DFT results

crystal & space group & case & functional & remark & result \\
\hline
hcp Li & P6_3/mmc & (0001) surface plane, 7.6 Å thick film & RPBE & - & density of states within about 0.2 eV of the Fermi level 0.524 states/eV per atom \\
ZnSnPAs & R3m & (11-20) surface plane, 6.2 Å thick film & PBEsol & doubtful & density of states within about 0.2 eV of the Fermi level 0.297 states/eV per atom \\
Ni2PdSb4 & C2/m & (001) surface plane, 5.3 Å thick film & PBEsol & - & density of states within about 0.2 eV of the Fermi level 0.364 states/eV per atom \\
In & Fm-3m & - & PBE & - & density of states within about 0.2 eV of the Fermi level 0.459 states/eV per atom; mean Fermi velocity 14.15 10⁵ m/s \\
WMoSi4 & - & slab cut parallel to the (010) plane, ~8 Å thick ({001} of the parent tetragonal lattice), outermost Si replaced by Ge & revPBE+SOC & doubtful & density of states within about 0.2 eV of the Fermi level 0.580 states/eV per atom \\
MoP2 & Cmc2_1 & (010) surface plane, 22.5 Å thick film & PBEsol & - & density of states within about 0.2 eV of the Fermi level 0.222 states/eV per atom \\
Ni3Fe & I4/mmm & (100) surface plane, 7.0 Å thick film & PBEsol & - & density of states within about 0.2 eV of the Fermi level 1.125 states/eV per atom; spin polarisation near the Fermi level -64.85 %; largest spin moment on one atom 2.989 μB \\
TiN & P-6m2 & (11-20) surface plane, 7.2 Å thick film & PBEsol & - & density of states within about 0.2 eV of the Fermi level 0.619 states/eV per atom; spin polarisation near the Fermi level -4.67 % \\
RuNiSi4 & P4/mmm & - & PBEsol & - & density of states within about 0.2 eV of the Fermi level 0.353 states/eV per atom \\
delta′-NbN & P6_3/mmc & (11-20) surface plane, 4.4 Å thick film & PBEsol & - & density of states within about 0.2 eV of the Fermi level 0.757 states/eV per atom \\
Co3Mn & Pm-3m & - & PBEsol & doubtful & density of states within about 0.2 eV of the Fermi level 1.922 states/eV per atom; mean Fermi velocity 2.176 10⁵ m/s \\
In2PSb & R-3m & (11-20) surface, 6.0 Å film & PBE & - & density of states within about 0.2 eV of the Fermi level 0.681 states/eV per atom \\